DFT results

[LAK] Co4Hf4Si7 in I4/mmm, -1% uniaxial strain along [001]: electronic density of states near the Fermi level (within about 0.4 eV) = 0.363 states/eV per atom
[AM05] ordered Ge0.5Si0.5O2 in #65, same cell size and shape as SnSiO4: calculated minimum vertical band gap = 0.750 eV
[DFT (PBE)] NaLiSiH6 in #216, uniaxial [111] strain of +0.5%: lattice constant a = 7.064 angstrom, density = 1.207 g/cm³, average nearest-neighbor distance = 1.740 angstrom, shortest bond length from Li to its first coordination sphere = 1.924 angstrom, d_max from Li to its first coordination shell = 1.929 angstrom, mean ε_trans = -0.102 %
[DFT (PBE)] LaSnPb2 in #123: electronic density of states near the Fermi level (within about 0.2 eV) = 0.676 states/eV per atom, Hill-averaged shear modulus GH = 21.61 GPa, E_Hill = 56.60 GPa, single-crystal elastic constant C11 = 70.11 GPa, single-crystal elastic constant C12 = 40.33 GPa, single-crystal elastic constant C13 = 39.56 GPa
[rigid-ion Morse (force field)] Mg4TiSiO8 in #156: Hill-averaged shear modulus GH = 41.35 GPa, E_Hill = 109.6 GPa, single-crystal elastic constant C11 = 134.9 GPa, single-crystal elastic constant C12 = 82.23 GPa, single-crystal elastic constant C13 = 61.43 GPa, single-crystal elastic constant C33 = 296.6 GPa
[WC] ordered In0.5Al0.5N in #156, same cell size and shape as GaAlN2: calculated minimum vertical band gap = 0.771 eV; vs experimental value: In0.5Al0.5N (alloy, wurtzite, P63mc): optical gap 2.56 eV (film, sputtered on sapphire, degenerate n-type 10^20-10^21 cm-3, Burstein-Moss shifted)
[LAK] NiAs-type SnCu in #194: electronic density of states near the Fermi level (within about 0.2 eV) = 0.285 states/eV per atom, mean carrier speed at the Fermi energy = 11.84 10⁵ m/s
[DFT (PBEsol)] ZrO2 in P42/nmc, -2.25% uniaxial strain along [110], other dimensions held: lowest q = 0 optical phonon frequency ν_opt (minus sign if imaginary) = 138.6 cm^-1, average high-frequency dielectric constant = 5.599, orientationally averaged refractive index in the long-wavelength limit = 2.366; vs experimental value: ZrO2 (tetragonal, P42/nmc): refractive index 2.05 (film, visible region, approximate); unstrained ZrO2 (tetragonal, P42/nmc): electronic permittivity 4.9 (orientation average)
[Stillinger-Weber (force field)] CdZnS2 in P3m1: single-crystal elastic constant C44 = 31.84 GPa, Poisson's ratio νH in the Hill approximation = 0.292, speed of sound (longitudinal, polycrystalline) = 5.360 km s⁻¹, transverse acoustic velocity vT in polycrystalline form = 2.906 km s⁻¹, Debye temperature from elastic wave velocities = 343.8 K
[LAK] Ba3ZrTi2O9 in #123: calculated minimum vertical band gap = 2.558 eV
[LDA (VWN)] HfVAlC in P-3m1, P-3m1 order with 0% unlike pairs: calculated energy gap = 0.00 eV
[PET-MAD-S 1.6 (machine-learned potential)] InGa2N2As in #156, (11-20) biaxial strain, ε∥ = -3%, ε⊥ = 0: strain energy per atom = 27.44 meV/atom, average in-plane stress (tensile positive) = -9.643 GPa
[DFT (PBEsol)] AuSn4 in #68, +2.4% [001] uniaxial strain, lateral dimensions fixed: electronic density of states near the Fermi level (within about 0.2 eV) = 0.440 states/eV per atom
[r2SCAN meta-GGA] GeSi2 in #164, under biaxial strain of -1.2% in the (0001) plane: volume per atom = 20.6 Å3/atom
[DFT (PBEsol)] willemite-II silicon nitride, under biaxial strain of +1% in the (001) plane: density = 3.433 g/cm³, average nearest-neighbor distance = 1.751 angstrom, shortest bond length from Si to its first coordination sphere = 1.751 angstrom, d_max from Si to its first coordination shell = 1.754 angstrom, perpendicular strain ε⊥ along the (001) normal = -1.079 %; vs experimental value: unstrained Si3N4 (phase not stated): density 3.2 g/cm³ (fiber)
[rigid-ion Morse (force field)] ZrTi3O8 in C222, +2.4% biaxial strain in the (010) plane: volume per atom = 12.4 Å3/atom